Calculated properties

PBE gives GaAlAs₂ (space group P1, No. 1) a lattice constant a of 4.061 Å, a lattice constant b of 7.029 Å and a lattice constant c of 10.73 Å.
PBEsol predicts that Y₂CdSe₄ (space group I4₁/amd, No. 141) has a lattice constant a of 8.221 Å and a lattice constant c of 11.61 Å.